Simulation summary

Crystal & Space group & Theory & Shear modulus [GPa] & Young's modulus [GPa] & Poisson ratio & Density [g/cm³] & Hydrostatic bulk modulus [GPa] & Universal anisotropy index \\
\hline
Cu6SnO8 & Fm-3m & r²SCAN & 41.5 & 114 & 0.37 & 5.46 & 150 & 0.04 \\